Crystal  System  Functional  Remark  Ea relative to separately adsorbed reactants [eV]
CH2C + O → CHC + OH reaction with all species adsorbed on Mo(321)  -  r2SCAN+rVV10//rev-vdW-DF2  the same calculation in rev-vdW-DF2 missed its lab check  1.36
cyclo[C(CH2CH2)CHCHCHCH]_ad + O_ad → cyclo[C(CHCH2)CHCHCHCH]_ad + OH_ad on the (10-11) surface of Ru  -  rev-vdW-DF2  this method missed its lab check; only an estimate, as no saddle converged  1.11
the reaction CH3CHC(O)CHCHCHCH* + O* → CH3CHC(O)CHCHCHC* + OH* on Ir(111)  -  r2SCAN+rVV10//rev-vdW-DF2  the same calculation in rev-vdW-DF2 missed its lab check  1.48
surface reaction TiBr4(ads) + AlH2(ads) → AlH2Br(ads) + TiBr3(ads) on Al-terminated Al3Ti(110)  -  rev-vdW-DF2  this method missed its lab check; the program warned about an electronic state  0.22
reaction H2* + Cl* → HCl* + H* on Rh(111) precovered with 4.0 Cl per nm²  surface cell area 1.01 nm²  rev-vdW-DF2  this method missed its lab check on clean surfaces' barriers; a stray imaginary mode, so a lower structure may lie near; DFT didn't follow the whole path; the top lies below the separated reactants or products  0.46
the reaction Ta(CH3CH(CH2)CH3)Br4* + H* → TaBr4* + CH3CH(CH3)CH3* on Al-terminated Al3Ta(110)  -  r2SCAN+rVV10//rev-vdW-DF2  the same calculation in rev-vdW-DF2 missed its lab check  0.70
reaction Ni(iPr-amd)2* + H* → Ni(iPr-amd)* + HiPr-amd* on Al/Ni-terminated NiAl(110)  HiPr-amd: N,N'-diisopropylacetamidine, iPr-amd: N,N'-diisopropylacetamidinate  r2SCAN+rVV10//rev-vdW-DF2  the same calculation in rev-vdW-DF2 missed its lab check; the saddle is only one stage's, and another may be higher; DFT didn't follow the whole path  0.64
the reaction CH2CHCH2* + O* → CH2CCH2* + OH* on Cu(111)  -  rev-vdW-DF2  this method missed its lab check  1.12